With mBEEF, we obtain for FrKI2 (R-3m) a me* of 0.37 m₀.
With PBEsol, we obtain for Ag2CdSiSSe3 (Cm) a me* of 0.09 m₀.
Calculations on monoclinic CsMgTlTe2 (C2/m) with AM05 yield a me* of 0.65 m₀.
Calculations on a two-dimensional structure of orthorhombic PbO (Pnma) (4L) with LAK yield a me* of 0.29 m₀.